ZnCu2SiTe3S (Cm, #8), evaluated at temperature T = 600 K / r2SCAN meta-GGA / lattice contribution to the thermal conductivity parallel to a 2.7 W/m·K / lattice contribution to the b-axis thermal conductivity 2.9 W/m·K / lattice part of the thermal conductivity along c 2.7 W/m·K
IrScCaO6 (P-31c, #163) / r2SCAN meta-GGA / u_rms,∥c(O, 298 K) 0.102 Å / 298 K rms displacement ⟨u_⊥c²⟩^(1/2) of oxygen atoms 0.091 Å
Sn2CdBeP4 (I-4, #82) / r2SCAN meta-GGA / atomic volume 22.6 Å3/atom
Pr2BC (C2/m, #12) / r2SCAN+rVV10 / phonon cut-off frequency ν_max 1170 1/cm / average phonon frequency ⟨ω⟩ 323 1/cm / Debye temp. (from avg. phonon frequency) 619 K / widest phononic band gap 382 1/cm / phonon zero-point energy E_ZP 60.0 meV atom⁻¹ / constant-volume specific heat (Cv, 298 K) 0.261 J/(g K)
delta-yttrium(III) sulfide / r2SCAN meta-GGA / vib. free energy (50 K) 36 meV atom⁻¹ / vib. free energy (100 K) 33 meV atom⁻¹ / vib. free energy (200 K) 18 meV atom⁻¹ / vib. free energy (298 K) -9 meV atom⁻¹ / vib. free energy (600 K) -131 meV atom⁻¹ / vib. free energy (1000 K) -352 meV atom⁻¹
BiCaO3 (R3, #146), evaluated at temperature T = 600 K / r2SCAN meta-GGA / size of cubic forces relative to harmonic forces in per cent for classical thermal motion 26 / percent of heat-carrying phonon scattering due to four-phonon processes 11 / percentage of κ_lat carried by phonon coherences 25
langasite-type NbFe3Ba3Si2O14 / r2SCAN+U and HSE06 / static dielectric constant 14.5
barium metaniobate (Pbam, #55), hole transport / HSE06+SOC / S at carrier concentration 1e+18 cm⁻³ and T = 900 K 803 μV/K / S at carrier concentration 1e+19 cm⁻³ and T = 900 K 605 μV/K / S at carrier concentration 1e+20 cm⁻³ and T = 900 K 407 μV/K / S at carrier concentration 1e+21 cm⁻³ and T = 900 K 213 μV/K
GaPtO4 (I4_1md, #109) / HSE06 hybrid DFT / ε_∞ 15.9 / refraction index 3.99 / Δn 1.101 / reflectance in the transparent region below the gap 0.359 / electronic polarizability α_e 12.4 Å³ per formula unit
InGeNbO6 (P4_2nm, #102) / r2SCAN meta-GGA / In RMS displacement per axis at 0 K 0.033 Å / Ge RMS displacement per axis at 0 K 0.034 Å / Nb RMS displacement per axis at 0 K 0.031 Å / O RMS displacement per axis at 0 K 0.053 Å
Cr3BO6 (Pnma, #62) / r2SCAN+U / phonon cut-off frequency ν_max 1090 1/cm / highest longitudinal-optic mode frequency at the Brillouin zone centre 1088 1/cm / average phonon frequency ⟨ω⟩ 497 1/cm / Debye temp. (from avg. phonon frequency) 954 K / widest phononic band gap 82 1/cm / phonon zero-point energy E_ZP 92.5 meV atom⁻¹
Ca6SeS5 (C2/m, #12) / r2SCAN meta-GGA / highest polar longitudinal optical phonon frequency 339 1/cm
ordered CaHf0.5Zr0.5N2 (P2/m, #10) / HSE06+SOC / intrinsic conductivity normalised by the scattering time τ along the axis of highest σ at 900 K 0.0017 ×10¹⁸ per Ω m s / undoped σ/τ along the second-best conducting axis at 900 K 0.0017 ×10¹⁸ per Ω m s / undoped conductivity-to-relaxation-time ratio in the third most conductive principal direction at 900 K 0.0013 ×10¹⁸ per Ω m s
VK3O3S (P2_1/m, #11) / r2SCAN meta-GGA / K RMS displacement per axis at 298 K 0.147 Å / V RMS displacement per axis at 298 K 0.109 Å / O RMS displacement per axis at 298 K 0.152 Å / S RMS displacement per axis at 298 K 0.139 Å
RhTaSi (Pnma, #62) / r2SCAN+SOC (remark: The undoped crystal's own electrons and holes change the coefficient by 10 μV/K or more up to 10²¹ per cm³ at 300 K, up to 10²¹ at 600 K and up to 10²¹ at 900 K, and the second set's often at heavier doping and lower temperature too. Those values hang on the overlap, and on giving electrons and holes the same relaxation time. HSE06 gives these bands no gap) / n_i at 300 K 5.3e+20 cm^-3 / n_i at 600 K 6.5e+20 cm^-3 / n_i at 900 K 8.6e+20 cm^-3
YHSe (P-6m2, #187), evaluated at temperature T = 300 K / r2SCAN meta-GGA / median phonon mean free path for heat conduction 57 nm / median heat-carrier speed 2.7 km s⁻¹ / median lifetime of the phonons responsible for heat conduction 21 ps